Compound & Space group & System & Functional & Energy given off on taking up H2 [eV per molecule] & Mass that the first step takes up as H2 [%] \\
\hline
Bi$_{3}$Rh$_{3}$O$_{11}$ & No. 201 & species: H2 & r2SCAN & 2.67 & 0.09 \\